bare Ru(0001) slab, C atom (bonded to 3 H and F) of intact adsorbed CH3F, coverage 0.99 per nm² by PBEsol ΔSCF on r2SCAN+rVV10 geometries (remark: not checked against measurements) => C 1s core-level shift (CLS) referenced to C coordinated by 3 H and F in gas-phase CH<sub>3</sub>F, aligned to the vacuum level by adding the adsorbate-free surface's work function -1.90 eV
Si (silicon), Al–Se defect pair (Al<sub>Si</sub>–Se<sub>Si</sub>), charge +1 by r²SCAN (remark: such values missed their lab check; one k-point can split like atoms by about 0.3 eV; the frozen core may make Si's shifts 10 to 20% too large) => initial-state chemical shift of the Si 2p binding energy with respect to the defect-free host, averaged over 3 atoms located 3.0 Å from the center of the defect -0.25 eV, initial-state chemical shift of the Si 2p binding energy with respect to the defect-free host, averaged over 3 atoms located 3.1 Å from the center of the defect 1.22 eV, initial-state chemical shift of the Si 2p binding energy with respect to the defect-free host, averaged over 3 atoms located 4.0 Å from the center of the defect 0.40 eV, initial-state chemical shift of the Si 2p binding energy with respect to the defect-free host, averaged over 3 atoms located 4.8 Å from the center of the defect 0.13 eV, initial-state chemical shift of the Si 2p binding energy with respect to the defect-free host, averaged over 3 atoms located 4.9 Å from the center of the defect 0.40 eV
gas-phase electron-impact dissociative ionization e + MnS<sub>2</sub> → MnS⁺ + S + 2e by ωB97M-V//ωB97X-D3(BJ) (remark: not checked against measurements; spin-contaminated) => 0 K thermochemical limit for the reaction 10.95 eV
decomposition of SiCl<sub>3</sub>N(CH<sub>3</sub>)<sub>2</sub>* into N(CH<sub>3</sub>)<sub>2</sub>* + SiCl<sub>3</sub>* on the Si-terminated (021) facet of TiSi<sub>2</sub> in the C49 structure (cell axes a < c < b) by optB88-vdW//rev-vdW-DF2 (remark: not checked against measurements) => reaction energy relative to isolated adsorbed species, without coadsorbate interactions -0.72 eV
a-SiO<sub>2</sub> (4.1 OH/nm²), etch step (*O)3Si(OH) + HCOOH(g) → (*O)2Si(OCHO)(OH) + *OH (HCOOH breaking the Si-O back bond), at the Si that starts bonded to O at 1.59, O at 1.62, O at 1.64 and O at 1.65 Å, whose 1.62 Å bond breaks, 1.45 nm² cell by r2SCAN+rVV10 (remark: not checked against measurements; one patch of a glass that a learned potential made; one site of one small amorphous model; the surface is metastable, as it has a lower form) => energy of adsorption before reaction (negative = favourable) -0.93 eV, product energy relative to the separated reactants 0.35 eV, reaction energy from separated reactants to product at the most favorable site found -1.06 eV
CH<sub>3</sub>C* → CH<sub>2</sub>C* + H* on Al/Ir-terminated IrAl(110) by RPBE//rev-vdW-DF2 => reaction barrier measured from the adsorbed reactant 1.09 eV
HfZrO<sub>4</sub> (HZO) in Cmmm, Sb dopant on a Zr site (Sb<sub>Zr</sub>) by r²SCAN => shortest Sb–O bond length, q = +1 2.00 angstrom, antimony displacement from the lattice site in the +1 charge state 0.00 angstrom
chain-C6 adsorbed on Ir(111), chain-C6: a chain of bare carbon atoms by RPBE//rev-vdW-DF2 (remark: the same calculation in rev-vdW-DF2 missed its lab check) => energy of formation from CH<sub>4</sub>(g) and H<sub>2</sub>(g) 12.00 eV
a single Cu adatom on Cu(110) under 3% of biaxial tension by transition-state theory on r2SCAN+rVV10 (remark: not checked against measurements) => hopping rate per path in the easiest direction at 25 °C 6e+07 s⁻¹, hopping rate per path in the easiest direction at 100 °C 5e+08 s⁻¹, hopping rate per path in the easiest direction at 250 °C 5.5e+09 s⁻¹, hopping rate per path in the easiest direction at 400 °C 2.1e+10 s⁻¹
baddeleyite (zirconium dioxide), C–Ti defect pair (C<sub>O</sub>–Ti<sub>Zr</sub>), charge +2, at a 3-fold site of O, C1 symmetry, local vibrational mode: the only one by r²SCAN (remark: its lab check passed, but had no case like this) => mode frequency (harmonic) 903 1/cm, vibrational frequency in the harmonic approximation with the defect's C labelled as ¹³C rather than ¹²C 880 1/cm
polar tetragonal (P4mm) BaTiO<sub>3</sub>(001) slab between the (001) faces of two short-circuited aluminum electrodes, 17 cation planes thick, ending in BaO, fcc Al strained to fit the film, abrupt single-domain model by TASK on r2SCAN+rVV10 geometries (remark: not checked against measurements; an electrode reconstructed; sensitive to spin; carriers spilled into the film in r2SCAN+rVV10, so barriers and fields reflect a pinned band edge, not the interface; rough, as the potential in the film isn't linear) => E<sub>⊥</sub> in the film (normal to the film plane, negative if opposing P) -0.1 MV/cm
RuAl(110) (clean surface), O atom (in C6H15O3Si; bonded to C and Si) of reacted Si(OEt)4 (split into C6H15O3Si (on Al and Ru) and C2H5O (on Al and Ru)), coverage 1.00 per nm² by RPBE ΔSCF on r2SCAN+rVV10 geometries (remark: its lab check passed, but had no case like this; other products may be lower; the hole is probably overscreened in this small cell) => BE(O 1s) relative to the Fermi edge with single-line experimental calibration 532.05 eV
gaseous Ru(allyl)Br(CO)2, name: (allyl)bromodicarbonylruthenium by ωB97M-V//ωB97X-D3(BJ) => ground state multiplicity M 1
hydrogen–neon neutral-atom pair in isolation, lowest electronic state found, relative to the separate atoms by scalar-relativistic r2SCAN (remark: not checked against measurements) => interaction energy at a separation of 0.6 Å 13.98 eV, interaction energy at a separation of 0.7 Å 8.726 eV, interaction energy at a separation of 0.8 Å 6.042 eV, interaction energy at a separation of 0.9 Å 4.444 eV, interaction energy at a separation of 1 Å 3.326 eV, interaction energy at a separation of 1.1 Å 2.478 eV
an adlayer of MeCp on Rh(111), 1.01 nm² cell by r2SCAN+rVV10//rev-vdW-DF2 (remark: not checked against measurements; the slab's lower magnetic state isn't used) => E<sub>form</sub> per adsorbate (mean, 1.0 nm⁻², reference states CH<sub>4</sub>(g), H<sub>2</sub>(g)) 4.50 eV, E<sub>form</sub> per adsorbate (mean, 2.0 nm⁻², reference states CH<sub>4</sub>(g), H<sub>2</sub>(g)) 4.64 eV, E<sub>form</sub> per adsorbate (mean, 3.0 nm⁻², reference states CH<sub>4</sub>(g), H<sub>2</sub>(g)) 4.97 eV
first intermediate in the aqueous oxidation of the Ge-Si bond of Ge(OH)2F-SiH3 (a cluster model of SiGe) by HO2⁻, 3 further explicit waters, etchant at 1 mol/L, multistep oxidation; at this point: adduct by B3LYP-D4/C-PCM => Ge–Si(leaving group) distance 2.395 angstrom
a-TiO<sub>2</sub> (4.1 OH/nm²), reaction Ru(EtCp)2 → Ru(EtCp)* + EtCp* (Ru(EtCp)2 = bis(ethylcyclopentadienyl)ruthenium), 1.46 nm² cell, gas at 10 Pa by transition-state theory on rev-vdW-DF2//r2SCAN+rVV10 (remark: this method missed its lab check on sticking probabilities; a higher saddle may lie on the way; one patch of a glass that a learned potential made; the saddle covers only part of the step; the saddle may be that of another motion; with estimated vibrations) => log10(k/s⁻¹) from the adsorbed state at 250 °C -17.7
the reaction cyclo[C(CC)CHCH(O)CHCHCH]* → cyclo[C(CC)CCH(O)CHCHCH]* + H* on Mo(111) by r2SCAN+rVV10//rev-vdW-DF2 (remark: not checked against measurements) => reaction energy relative to isolated adsorbed species, without coadsorbate interactions -0.38 eV
substitutional fluorine impurity (F_O) in amorphous In-Ga-Zn-O of composition In:Ga:Zn = 2:1:1, mean over sites by HSE06 (relaxed in HSE06) (remark: a learned potential made the glass; not checked against measurements; some sites trap no further electrons; some of its traps are shallow in r2SCAN, and may ionise in a larger cell) => E<sub>c</sub> − ε(1+/1−) -0.78 eV
amorphous indium-zinc oxide (5:1 In:Zn), O atom (neighbours Zn at 1.98 Å (which has 4 O), In at 2.09 Å (5 O), In at 2.30 Å (6 O), In at 2.31 Å (5 O); 2.71 Å from the defect) at interstitial H (charge -1; as H on metal; nearest metals In at 1.8 Å, In at 2.6 Å, In at 2.7 Å, In at 3.0 Å and In at 3.1 Å) by HSE06 on r2SCAN geometries (remark: such values missed their lab check; a learned potential made the glass; usually not the lowest form at this charge) => ¹⁷O quadrupolar coupling constant C_Q 3.44 MHz, quadrupolar asymmetry parameter η<sub>Q</sub> 0.26
amorphous In-Ga-Zn oxide (In:Ga:Zn = 2:1:2), In atom (bonded to 4 O and 1 H; to 4 O without the defect; 2.05 Å from the defect) at interstitial H (charge -1; as H on metal; nearest metals Zn at 1.6 Å, In at 2.0 Å, Zn at 2.8 Å, Zn at 3.5 Å and Zn at 3.6 Å) by LAK on r2SCAN geometries (remark: such values missed their lab check, which had only other elements; a learned potential made the glass; usually not the lowest form at this charge) => C_Q(¹¹⁵In) 258 MHz
gaseous tantalum pentafluoride (TaF5), F atom (bonded to Ta; F-Ta 1.84 Å; one of 3 alike), isolated molecule by RPBE ΔSCF on r2SCAN+rVV10 geometries (remark: its lab check passed, but lacked some of these elements) => F 1s binding energy (referenced to the vacuum level, calibrated to one measured line) 693.23 eV, ΔBE(F 1s) vs. F bonded to H in HF(g) -1.08 eV
ion-pair production in the gas phase (e + GeH<sub>2</sub>(OH)<sub>2</sub> → GeH<sub>2</sub>(OH)⁺ + OH⁻ + e) by r2SCAN-D4//ωB97X-D3(BJ) (remark: not checked against measurements) => 0 K thermochemical limit for the reaction 10.30 eV
ZnO (zinc oxide), N dopant on an O site (N<sub>O</sub>), net spin 1 μB at charge 0 and 0 μB at charge -1 by HISS + one-dimensional multiphonon theory with HSE06 coupling (remark: this level is far from its measurements; from an extrapolated curve; other routes probably dominate; near or past the s-wave limit, so it only shows fast capture; depends on where the coupling is taken; such values missed their lab check badly, and real capture can be far faster) => direct non-radiative multiphonon capture cross-section for holes at 300 K, defect initially in charge state -1 3.1e-18 cm²
amorphous InGaZnO4, In atom (bonded to 5 O; 3.28 Å from the defect) at interstitial H (charge -1; as a hydroxyl; nearest metals Ga at 2.5 Å, In at 2.6 Å, Zn at 2.8 Å, Zn at 2.9 Å and In at 3.1 Å) by HSE06 on r2SCAN geometries (remark: such values missed their lab check, which had only other elements; a learned potential made the glass; it may ionize in a larger cell; metals trap two of the electrons, and in HSE06 such forms are almost never as stable as charge +1; the sign means little, as η is near 1) => C_Q(¹¹⁵In) -176 MHz
amorphous Ga-Zn oxide (Ga:Zn = 1:1), Zn atom (bonded to 4 O; 3.86 Å from the defect) at an O vacancy (charge +2; the missing O was bonded to 1 Ga and 2 Zn; nearest metals Ga at 1.8 Å, Zn at 2.1 Å, Zn at 2.2 Å, Ga at 3.2 Å and Zn at 3.5 Å) by HSE06 on r2SCAN geometries (remark: such values missed their lab check; a learned potential made the glass) => ⁶⁷Zn quadrupole coupling C_Q (eQV_zz/h) 28.5 MHz
gaseous GeCl3(OCH2CF3), name: trichloro(2,2,2-trifluoroethoxy)germane by binary-encounter-Bethe (BEB) theory on Hartree-Fock orbitals with an ωB97M-V threshold (remark: not checked against measurements) => Maxwellian electron-impact ionization rate coefficient at T<sub>e</sub> = 2 eV 1.4e-16 m³/s, Maxwellian electron-impact ionization rate coefficient at T<sub>e</sub> = 3 eV 1.7e-15 m³/s, Maxwellian electron-impact ionization rate coefficient at T<sub>e</sub> = 5 eV 1.5e-14 m³/s, Maxwellian electron-impact ionization rate coefficient at T<sub>e</sub> = 10 eV 9.7e-14 m³/s
the reactant complex of the gas-phase reaction Mo(MeCp)(CO)2(NO) + Si(NH2)4 → Mo(NH2)(CO)2(NO) + Si(NH2)3(cyclo[C(CH3)CHCHCHCH]), singlet; second reactant: a molecular model of an amino group; surface modeled: silicon nitride by PW6B95-D3(BJ)//ωB97X-D3(BJ) (remark: not checked against measurements) => enthalpy at 298 K with respect to the infinitely separated reactants -22.9 kJ mol⁻¹
PtAl<sub>2</sub> (platinum dialuminide) in Fm-3m, (311) slab, outer planes as cut: Pt/Al/Al/Pt at depths of 0.0/0.4/1.3/1.8 Å by rev-vdW-DF2 (remark: not checked against measurements) => work function Φ 4.5 eV
SiC (silicon carbide) in P6<sub>3</sub>mc, boron substituting for carbon at a double Shockley-type stacking fault on (0001), (6,2) in Zhdanov notation,, 4H polytype, Zhdanov numbers counted towards the Si face, charge -1, relative to its cubic site in the bulk on the polar fault's lower-energy side by PBEsol on rescaled r2SCAN geometries (VASP) (remark: not checked against measurements; uncertain by about 0.01 eV from the potential step across the fault) => relative energy of the site with local cubic stacking 0.9 Å from the fault midplane on the cation-face side 0.172 eV, E<sub>site</sub> (cubic stacking, 1.6 Å from the fault midplane toward the anion face) 0.236 eV, relative energy of the site with local cubic stacking 3.5 Å from the fault midplane on the cation-face side 0.109 eV
Ta(CH<sub>3</sub>O)<sub>5</sub> surface species on an Al<sub>3</sub>Ta(110) slab with aluminum termination by rev-vdW-DF2 (remark: some starts fell apart, so it may be short-lived) => nearest-neighbour distance from adsorbate Ta to surface Ta 2.93 angstrom, minimum bond length from adsorbed-species tantalum to surface aluminum 3.02 angstrom, minimum bond length from adsorbed-species oxygen to surface aluminum 1.89 angstrom, d<sub>max</sub>(Ta-O) within the adsorbate 2.08 angstrom, d<sub>max</sub>(C-O) within the adsorbate 1.43 angstrom
beta-silicon nitride in P6<sub>3</sub>/m, Si–vacancy defect pair (Si<sub>N</sub>–Vac<sub>N</sub>), charge +1, spin 1/2, on the N site with 3 Si at a mean 1.73 Å and the N site with 3 Si at a mean 1.74 Å, about C1 symmetry, nucleus: Si with 1 N at 1.94 Å and 3 Si at 2.17 to 2.22 Å, part of the defect, 3.6 Å from the atom with the most spin by PBEsol on HSE06 geometries (remark: the isotropic part lacks core polarization) => isotropic ²⁹Si hyperfine parameter A<sub>iso</sub> 8.39 MHz, ²⁹Si anisotropic HFCC A<sub>aniso</sub> (A∥ = A<sub>iso</sub> + 2A_aniso) 0.91 MHz